Q: What does transition-state theory on r²SCAN+rVV10 give for tricarbonyl(cycloheptatriene)molybdenum adsorbed on a full inhibitor layer of butanethiol (bound by BuSH → C4H9S* + ½ H2; 5.9 per nm²), less one molecule per cell, on bare molybdenum(110) (1.54 nm² periodic slab, gas held at 10 Pa) (remark: not checked against measurements; with estimated vibrations)?
A: The base-10 logarithm of the equilibrium fractional coverage of the intact adsorbate at 250 °C, without reactions is -8.8.

Task: estimate the transition-state theory on optB88-vdW//r²SCAN+rVV10 result for Hf(NO3)4 adsorbed on a full inhibitor layer of butanethiol (bound by BuSH → C4H9S* + ½ H2; 5.7 per nm²) on bare ruthenium(0001) (1.57 nm² periodic slab, gas held at 10 Pa) (remark: not checked against measurements; the adsorbed precursor is ionized, so this holds only at about one per cell; with estimated vibrations).
Answer: base-10 logarithm of the equilibrium fractional coverage of the intact adsorbate at 250 °C, without reactions -4.8

Q: What does transition-state theory on rev-vdW-DF2//r²SCAN+rVV10 give for (cyclopentadienyl)tris(dimethylamido)hafnium adsorbed on a full inhibitor layer of butylamine (bound by BuNH2 + OH* → C4H10N* + H2O; 4.2 per nm²) on amorphous HfO$_2$ surface with an OH density of 6.7 nm⁻² (1.19 nm² periodic slab, gas held at 10 Pa) (remark: not checked against measurements; one patch of a glass that a learned potential made; with estimated vibrations)?
A: The base-10 logarithm of the equilibrium fractional coverage of the intact adsorbate at 250 °C, without reactions is -8.9.

Q: What does transition-state theory on rev-vdW-DF2//r²SCAN+rVV10 give for tricarbonyl(2,3-dimethylbutadiene)ruthenium adsorbed on a full inhibitor layer of acetic acid (bound by AcOH → C2H3O2* + ½ H2; 6.7 per nm²) on bare copper(111) (1.48 nm² periodic slab, gas held at 10 Pa) (remark: not checked against measurements; with estimated vibrations)?
A: The base-10 logarithm of the equilibrium fractional coverage of the intact adsorbate at 250 °C, without reactions is -11.8.

Q: What does transition-state theory on optB88-vdW//r²SCAN+rVV10 give for tetrakis(dimethylamido)hafnium adsorbed on a full inhibitor layer of pivalic acid (bound by tBuCOOH + NH2* → C5H9O2* + NH3; 3.4 per nm²) on amorphous Si3N4 with 4.3 NH2 and 4.3 NH per nm² (1.16 nm² cell, gas at 10 Pa) (remark: not checked against measurements; one patch of a glass that a learned potential made; the slab has a lower form; with estimated vibrations)?
A: The base-10 logarithm of the equilibrium fractional coverage of the intact adsorbate at 250 °C, without reactions is -7.6.

Q: What does transition-state theory on HSE06-D3(BJ)//r²SCAN+rVV10 give for tricarbonyl(trimethylenemethane)ruthenium adsorbed on a full inhibitor layer of (dimethylamino)trimethylsilane (bound by SiMe3(NMe2) + H* → SiC3H9* + C2H7N; 2.7 per nm²), less one molecule per cell, on amorphous Al2O3 with 7.2 OH per nm² (1.11 nm² cell, gas at 10 Pa) (remark: not checked against measurements; one patch of a glass that a learned potential made; the slab has a lower form; with estimated vibrations)?
A: The base-10 logarithm of the equilibrium fractional coverage of the intact adsorbate at 250 °C, without reactions is -6.6.

Q: What does transition-state theory on r²SCAN+rVV10 give for aniline adsorbed on Si0.5Ge0.5(100)-(2×1), with one H on each dimer atom (1.22 nm² cell, gas at 10 Pa) (remark: not checked against measurements; one random arrangement of the alloy)?
A: The base-10 logarithm of the equilibrium fractional coverage of the intact adsorbate at 250 °C, without reactions is -9.0.

Q: What does transition-state theory on r²SCAN+rVV10 give for SiH4 adsorbed on Si(100)-(2×1), with one H on each dimer atom (1.18 nm² cell, gas at 10 Pa) (remark: not checked against measurements)?
A: The base-10 logarithm of the equilibrium fractional coverage of the intact adsorbate at 250 °C, without reactions is -8.5.

Q: What does transition-state theory on r²SCAN+rVV10 give for MoO2Cl2 adsorbed on a full inhibitor layer of ethanol (bound by EtOH + OH* → C2H5O* + H2O; 3.4 per nm²) on amorphous SiO$_2$ surface with an OH density of 4.1 nm⁻² (1.45 nm² periodic slab, gas held at 10 Pa) (remark: not checked against measurements; one patch of a glass that a learned potential made; the slab has a lower form; with estimated vibrations)?
A: The base-10 logarithm of the equilibrium fractional coverage of the intact adsorbate at 400 °C, without reactions is -9.1.

Task: estimate the transition-state theory on optB88-vdW//r²SCAN+rVV10 result for HfCl4 adsorbed on a full inhibitor layer of acetic acid (bound by AcOH + OH* → C2H3O2* + H2O; 3.4 per nm²), less one molecule per cell, on OH-terminated a-WO$_3$ (4.1 OH/nm²) as a model for tungsten native oxide (1.46 nm² periodic slab, gas held at 10 Pa) (remark: not checked against measurements; a structure isn't fully relaxed; one patch of a glass that a learned potential made; with estimated vibrations).
Answer: base-10 logarithm of the equilibrium fractional coverage of the intact adsorbate at 250 °C, without reactions -0.3

Q: What does transition-state theory on rev-vdW-DF2//r²SCAN+rVV10 give for triethylaluminium adsorbed on bare tungsten(110) (1.13 nm² periodic slab, gas held at 10 Pa) (remark: this method missed its lab check on desorption; a lower, reacted state exists)?
A: The base-10 logarithm of the equilibrium fractional coverage of the intact adsorbate at 250 °C, without reactions is 0.0.

Q: What does transition-state theory on optB88-vdW//r²SCAN+rVV10 give for MoO2Cl2 adsorbed on a full inhibitor layer of acetylacetone (enol) (bound by Hacac → C5H7O2* + ½ H2; 2.4 per nm²), less one molecule per cell, on bare platinum(111) (1.67 nm² periodic slab, gas held at 10 Pa) (remark: not checked against measurements; with estimated vibrations)?
A: The base-10 logarithm of the equilibrium fractional coverage of the intact adsorbate at 400 °C, without reactions is -1.8.

Q: What does transition-state theory on HSE06-D3(BJ)//r²SCAN+rVV10 give for acetic acid adsorbed on amorphous Ta$_2$O$_5$ surface with an OH density of 4.7 nm⁻² (1.27 nm² periodic slab, gas held at 10 Pa) (remark: not checked against measurements; one patch of a glass that a learned potential made; the slab has a lower form)?
A: The base-10 logarithm of the equilibrium fractional coverage of the intact adsorbate at 250 °C, without reactions is -0.2.

Q: What does transition-state theory on HSE06-D3(BJ)//r²SCAN+rVV10 give for tricarbonyl(trimethylenemethane)ruthenium adsorbed on a full inhibitor layer of 3-hexyne (bound by hexyne + H* → C6H11*; 2.7 per nm²) on amorphous MoO$_3$ surface bearing 4.1 OH groups per square nanometer, a model of the native oxide on Mo metal (1.46 nm² periodic slab, gas held at 10 Pa) (remark: not checked against measurements; one patch of a glass that a learned potential made; with estimated vibrations)?
A: The base-10 logarithm of the equilibrium fractional coverage of the intact adsorbate at 250 °C, without reactions is -9.1.

Task: estimate the transition-state theory on HSE06-D3(BJ)//r²SCAN+rVV10 result for bis(cyclopentadienyl)dihydridomolybdenum adsorbed on amorphous TiO$_2$ surface with an OH density of 4.1 nm⁻² (1.46 nm² periodic slab, gas held at 10 Pa) (remark: not checked against measurements; one patch of a glass that a learned potential made).
Answer: base-10 logarithm of the equilibrium fractional coverage of the intact adsorbate at 250 °C, without reactions 0.0

Task: estimate the transition-state theory on rev-vdW-DF2//r²SCAN+rVV10 result for (cyclopentadienyl)indium adsorbed on TiN(100) (clean surface) (1.16 nm² periodic slab, gas held at 10 Pa) (remark: not checked against measurements; its electronic state is in doubt).
Answer: base-10 logarithm of the equilibrium fractional coverage of the intact adsorbate at 250 °C, without reactions -6.4